How well do first-principles methods describe elpasolite Cs2NaScF6 (Fm-3m)?

Lattice constant a
- calculated, GGA-PBEsol: 8.791 Å
- expt.: 8.853 Å (cubic, perovskite-related)